Computed values

InGaZnO₄ in a low-density amorphous state at 4.75 g/cm³, 24 Zn atoms, defect-free, quenched sample 2 | DFT-r2SCAN (remark: such values missed their lab check; a learned potential made the glass) | mean size of the quadrupole coupling C_Q of ⁶⁷Zn (over all): 28.9 MHz | mean size of the quadrupole coupling C_Q of ⁶⁷Zn (over the 4 bonded to 3 O): 52.4 MHz | mean size of the quadrupole coupling C_Q of ⁶⁷Zn (over the 18 bonded to 4 O): 24.5 MHz